We ran transition-state theory on optB88-vdW//r²SCAN+rVV10 on the reaction O-H* + Mo(PhEt)2 → O-Mo(PhEt)(PhEt·H)* (Mo(PhEt)2 = bis(ethylbenzene)molybdenum) at a full inhibitor layer of (dimethylamino)trimethylsilane (bound by SiMe3(NMe2) + H* → SiC3H9* + C2H7N; 2.7 per nm²) on amorphous Al₂O₃ with 7.2 OH/nm² (surface cell area 1.11 nm², p = 10 Pa) (remark: not checked against measurements; a spectator ligand has slipped on or left its metal; one patch of a glass that a learned potential made; the slab has a lower form; with estimated vibrations) and found that its log10(k_rev/s⁻¹) at 250 °C is 4.8. When Na_B in cubic AsB is calculated with DD-RSH-CAM (remark: not converged with the cell's size), the (0/1+) defect level above the top of the valence band is 0.40 eV, the donor ionization energy (0/1+) is 1.40 eV, the acceptor ionization energy (1-/0) is 1.06 eV and the (1-/0) defect level below the bottom of the conduction band is 0.73 eV. We ran PBE0-D3(BJ)//ωB97X-D3(BJ) on the gas-phase dissociative electron attachment e⁻ + ZrCpMe → ZrCp + CH3⁻ (remark: not checked against measurements; a ground state's spin is unsure) and found that its Eth (thermochemical, 0 K) is 2.99 eV. When the (Cl_O–V_O) defect complex in m-O₂Zr (charge -2, spin 1/2, on the O site with 4 Zr at a mean 2.21 Å and the O site with 3 Zr at a mean 2.09 Å, about C1 symmetry, nucleus: Zr with 7 O at 2.06 to 2.25 Å, 3.44 Å from the atom with the most spin) is calculated with PBEsol on HSE06 geometries, the site spin magnetisation (Voronoi-cell integration) is 0.016 electrons.